compound, symmetry, system, functional, remark, result
amorphous Ti54Al36O10 (a-Ti54Al36O10), -, melt-quenched, PBEsol, a learned potential made the glass, minimum O–O nearest-neighbour separation 2.40 angstrom; shortest d(O–Al) 1.99 angstrom; shortest d(O–Ti) 1.90 angstrom; minimum Al–Al nearest-neighbour separation 2.46 angstrom; shortest d(Al–Ti) 2.50 angstrom; minimum Ti–Ti nearest-neighbour separation 2.29 angstrom
amorphous Ti54Si36O10 (a-Ti54Si36O10), -, melt-quenched, PBEsol, a learned potential made the glass, minimum O–O nearest-neighbour separation 2.39 angstrom; shortest d(O–Si) 2.64 angstrom; shortest d(O–Ti) 1.89 angstrom; minimum Si–Si nearest-neighbour separation 2.30 angstrom; shortest d(Si–Ti) 2.34 angstrom; minimum Ti–Ti nearest-neighbour separation 2.52 angstrom
TiAl, #123, "O atoms dispersed at random in the lattice interstices, 5.9 per 100 lattice sites", PBEsol, -, d_min(O–O) 2.74 angstrom; minimum interatomic distance r_min for O-Al pairs 1.82 angstrom; minimum interatomic distance r_min for O-Ti pairs 2.02 angstrom; d_min(Al–Al) 2.70 angstrom; minimum interatomic distance r_min for Al-Ti pairs 2.61 angstrom; d_min(Ti–Ti) 2.74 angstrom